Calculated properties

Formula  Symmetry  System  Functional  Remark  Result
OH-terminated amorphous SiO2 (4.1 OH nm⁻²)  -  band of the symmetric C-H stretch of CH3 bonded to C (the lower in wavenumber of 2 such; one mode per cell) at the reacting site before the step (O)2Hf(NEtMe)2* + H2O → (O)2Hf(NEtMe)(OH)* + HNEtMe (earlier: Hf(NEtMe)4 binds at O-H and loses NEtMe as HNEtMe, then the grafted group loses NEtMe as HNEtMe to another O-H), A_cell = 1.5 nm²  rev-vdW-DF2  not checked against measurements; one small patch, and a learned potential made the glass  absolute IR intensity A per cell (E-field perpendicular to the surface) 9.8 km/mol
amorphous HfO2 with 6.7 OH per nm²  -  reaction O-H* + TaCl5 → O-TaCl4* + HCl (first ligand exchange), 1.19 nm² cell  rev-vdW-DF2//r²SCAN+rVV10  r2SCAN+rVV10 missed its lab check on barriers; a higher saddle may lie on the way; one patch of a glass that a learned potential made; the saddle covers only a later part of the step; the saddle may be that of another motion  Ea from an intermediate 0.52 eV; TS energy vs. separated reactants -1.51 eV; overall energy barrier including desorption (largest rise from any state to a later one) 0.52 eV
aqueous Si-N acid hydrolysis of Si(OH)3-NHSiH3 (SiN cluster model) with H3O⁺  -  etchant 1 mol dm⁻³, 1 additional explicit solvent water, associative mechanism  r²SCAN-D4/SMD//B3LYP-D4  this method missed its lab check; with so few waters the barrier may be far off; ωB97M-V's Si-N barriers are far below those from measured etch rates  Gibbs free energy barrier at 25 °C (largest rise from the reactants or any preceding minimum) 21.5 kJ/mol; log₁₀(k_TST/s⁻¹) per bond (25 °C, [etchant] = 1 M) 9.0
F-terminated m-HfO2(-111) (18.3 F nm⁻²)  -  reaction Hf(OH)* + 3 F* → Hf vacancy + HfF3(OH)(g) at a top Hf atom (originally bonded to 6 F; already out on the surface, 6.3 Å from its lattice site), after surface restructuring, in a cell of 1.31 nm²  HSE06-D3(BJ)//r²SCAN+rVV10  not checked against measurements; the surface has many rebuilt forms, and lower ones may exist; the surface is metastable, as it has a lower form  etch product desorption energy 2.57 eV
hydroxyl-covered alpha-Al2O3(0001) with 15.3 OH groups per square nanometer in bridging positions  -  etch step *Al + *OH + HF(g) + HF(g) → *Al-F + HF(g) + H2O(g) (HF turning OH into H2O, with a second HF as the proton's relay), A = 1.37 nm² per surface cell  rev-vdW-DF2//r²SCAN+rVV10  not checked against measurements; a barrierless path may exist; a higher saddle may lie on the way; a lower path may exist; a surface atom is also pulled from its site; the saddle covers only a later part of the step  intrinsic activation energy (relative to the adsorbed reactant) 1.64 eV; ETS relative to the separated reactants 0.07 eV
amorphous In-Ga-Zn-O (In:Ga:Zn = 5:1:3)  -  O atom (bonded to 4 In; 3.54 Å from the defect) at interstitial H (charge -1; as a hydroxyl; nearest metals In at 2.5 Å, In at 2.6 Å, In at 2.6 Å, Ga at 2.7 Å and Zn at 3.0 Å)  r2SCAN  such values missed their lab check; a learned potential made the glass; it may ionize in a larger cell; metals trap two of the electrons, and in HSE06 such forms are almost never as stable as charge +1  electric quadrupole coupling constant C_Q of the O-17 nucleus 3.16 MHz; asymmetry parameter η of the electric field gradient tensor 0.85
amorphous Ga-Zn oxide (Ga:Zn = 2:1)  -  O atom (bonded to 3 Ga and 1 Zn at 1.88 to 2.18 Å), defect-free, quenched sample 5  r²SCAN with semicore states  such values missed their lab check; a learned potential made the glass  electric quadrupole coupling constant C_Q of the O-17 nucleus -2.70 MHz
In vacancy near the interface of HfO2 on In-terminated InAs(001)  -  in InAs, 1.0 Å from HfO2/InAs interface 2, lower cation-terminated InAs(001) face, site coordinated by 2 As and 2 O  HSE06  one site in one model; one charge is only metastable; the defect moves or rebonds away from this site; this method missed its lab check; includes rebonding  ΔQ between the relaxed geometries of charge states +3 and +1 18.6 amu^½ Å
substitutional F on the O site in amorphous In-Ga-O (In:Ga = 2:1)  -  in place of an O atom that was bonded to two Ga (1.87, 1.89 Å) and two In (2.41, 2.47 Å)  HISS  a learned potential made the glass; not checked against measurements; one site in one model; one of its charges may have a lower form; includes a lasting rearrangement of the glass  (+1/-1) level's depth below the conduction band minimum -0.03 eV
wurtzite GaN  P63mc  P on N's site next to Sc on Ga's site, net spin 1 μB at charge +1 and 0 μB at charge 0  r2SCAN  the pair isn't bound at some charges; one charge would lose its carrier to a band; from an extrapolated curve; such values missed their lab check  Franck–Condon shift dFC in charge state +1, from the geometry of charge state 0 0.21 eV; HR factor, q = +1, starting at the q = 0 geometry 4.1
amorphous Ga-Zn oxide (Ga:Zn = 1:1)  -  O atom (bonded to 1 Ga and 2 Zn; 2.64 Å from the defect) at an O vacancy (charge 0; the missing O was bonded to 2 Ga and 1 Zn; nearest metals Zn at 1.4 Å, Ga at 1.7 Å, Ga at 3.0 Å, Ga at 3.1 Å and Ga at 3.4 Å)  LAK on r²SCAN geometries  such values missed their lab check; a learned potential made the glass  electric quadrupole coupling constant C_Q of the O-17 nucleus 4.31 MHz
bare Cu(100)  -  ordered monolayer of the phosphonic acid C2H7O3P (R-PO(OH)2 → RPO3H* + ½ H2, R = ethyl)  rev-vdW-DF2  not checked against measurements; a small difference, which magnifies errors  energy change per molecule added on taking the packing density from 3.94 to 4.51 per nm² (negative if energy is released) -2.3 eV